Simulation summary

compound & space group & theory & crystal density [g/cm^3] & E_hull (compound itself excluded from the hull) [meV atom⁻¹] & cohesion energy [eV per atom] \\
\hline
CaOsBeH6 & P3m1 & DFT (PBE) & 4.10 & 42 & 3.37 \\
SnGe2Te3 & P3m1 & r²SCAN+rVV10 & 6.23 & 28 & 3.30 \\